At the r2SCAN+rVV10 with HSE06 band edges level, the Na_i defect in AlGaSb2 [No. 115] (ordered phase of the alloy) (remark: a lower state may be missing) shows a highest stable charge state of 1 e and a lowest stable charge state of 0.00 e.
According to r2SCAN+rVV10 with HSE06 band edges, the Mn_Mg defect in CdMg3Te4 [No. 215] (ordered phase of the alloy) (remark: a charge may not be stable; a further charge may be stable; this method missed its lab check) has a highest stable charge state of 1 e and a lowest stable charge state of 0.00 e.
According to DD-RSH-CAM, the Ag_Ta defect in Ta3N5 [No. 63] (Wyckoff position 8f, coordinated by 6 N at 2.09 Å on average) (remark: a charge may not be stable; a further charge may be stable) has a highest stable charge state of 4 e.
At the r2SCAN+rVV10 with HSE06 band edges level, the Ru_i defect in BiSbTe3 [No. 10] (ordered phase of the alloy) (remark: a lower state may be missing; this method missed its lab check) shows a highest stable charge state of 2 e.